Calculated properties

Sb₂TeSe₂ in Pnma by r2SCAN+rVV10 => computed band gap 0.21 eV